Calculations on Ba<sub>5</sub>Ga<sub>2</sub>Sn (I4/mcm, no. 140) with r²SCAN yield a computed band gap in the presence of spin-orbit coupling of 0.00 eV. With HSE, we obtain for Pd<sub>3</sub>PtAs<sub>2</sub> (Cmc2<sub>1</sub>, no. 36) a computed band gap in the presence of spin-orbit coupling of 0.00 eV. With HSE, we obtain for CsPtUO<sub>6</sub> (Imma, no. 74) a computed band gap in the presence of spin-orbit coupling of 0.00 eV. Calculations on La<sub>6</sub>Sb<sub>3</sub>As<sub>2</sub>P (C2/m, no. 12) with HSE yield a computed band gap in the presence of spin-orbit coupling of 0.00 eV.